* Cu2Cd intermetallic (space group P63/mmc), uniaxial strain ε = -1% along [11-20]: PET-OMat-S (machine-learned potential) energy relative to the unstrained cell 0.356 meV/atom, uniaxial stress, positive in tension -0.787 GPa